[hybrid DFT (HSE06)] trigonal Li2BaMnV2O8 [P-3], neutral interstitial Li, 42-atom cell: calculated widest DOS gap near the Fermi level EF = 2.299 eV, calculated energy gap between occupied and unoccupied states = 2.299 eV, total spin moment per cell = 16 μ_B, maximum spin magnetic moment on a single atom = 4.404 μ_B
[BEEF-vdW] InAs, substitutional Re impurity at the In site, 12.5% Re: calculated energy gap between occupied and unoccupied states = 0.000 eV
[DFT (LDA)] hexagonal Ti2Cu3Al [P63/mmc]: mean density of states in a window of roughly ±0.4 eV centred on EF = 0.990 states/eV per atom, spin polarization around the Fermi energy = 17.84 %, maximum spin magnetic moment on a single atom = 1.044 μ_B
[r2SCAN+rVV10] monoclinic Sn4Se3S [Cm]: cell volume per atom = 26.4 Å^3/atom
[DFT (r2SCAN)] orthorhombic LaY2RhPd2Sn3(010) slab [Amm2], 12.9 Å film: specific surface energy = 1.27 J m⁻²
[DFT (r2SCAN)] orthorhombic CaNi2O5(100) slab [Pmmn], 3.6 Å film: average nearest-neighbour interatomic distance = 1.742 Å, geometric slab thickness excluding atomic radii = 2.516 Å, minimum atomic pair distance r_min = 1.450 Å
[DFT (r2SCAN)] GaSiO3 [P-31m]: mh* (harmonic average over directions) = 0.604 mₑ
[r2SCAN+D3(BJ)] monoclinic In7P2Sb5 [Cm], neutral P vacancy (site 2 of 2), 42-atom cell, from the pure elements: E_form = 2.23 eV